| formula | space group | functional | magnetic moment per atom [μB per atom] |
|---|---|---|---|
| VSnCa2O6 | P21/c | r²SCAN+U | 0.10 |